Simulation summary

According to r²SCAN+rVV10, the reaction Zr-O + H2O → Zr-OH + H-O of one molecule with one Zr-O bond in a-Zr2Al2O7 (one bond selected for low product energy, r = 1.97 Å, CN(attacked Zr) = 6 O, CN(leaving O) = 3 Zr, angles to the bond at the leaving atom 104° and 146°) (remark: a learned potential made the glass) has a calculated HOMO–LUMO gap at Γ of the initial molecule-free cell of 4.29 eV. According to r2SCAN meta-GGA, an O atom (bonded to 2 Ga and 1 Zn; 3.02 Å from the defect) at an O vacancy (charge 0; the missing O was bonded to 2 Ga and 1 Zn; nearest metals Ga at 1.6 Å, Ga at 1.7 Å, Zn at 1.8 Å, Ga at 3.7 Å and Zn at 3.9 Å) in a-InGaZnO (In:Ga:Zn = 1:3:2) (remark: not checked against measurements; a learned potential made the glass; with the core hole its sign may differ) has an initial-state O 1s core-level binding energy shift relative to the O average in the defect-free film of 0.11 eV and an initial-state ΔBE(O 1s) vs. the same atom without the defect of 0.04 eV. According to r²SCAN-D4//ωB97X-D3(BJ), the gas-phase abstraction Ir(acac)(CO)2 + NH2 → Ir(CH3C(O)CHC(CH2)O)(CO)2 + NH3 (acac: acetylacetonate) (remark: the same calculation in ωB97M-V missed its lab check on transition metals' reaction enthalpies) has an enthalpy of reaction at 298 K of -59.6 kJ mol⁻¹. At the ωB97M-V//r²SCAN+rVV10 level, AlMe3 adsorbed on Si(100)-(2×1), with one OH and one H on each dimer, and every OH on the same side of the row (molecular adsorbate, areal density 0.85 nm⁻²) (remark: not checked against measurements; counts from the monomer, though the vapour can be largely dimers; at best metastable, as a reacted form is lower in r2SCAN+rVV10) shows an Ead (negative values indicate attraction to the surface) of -1.34 eV.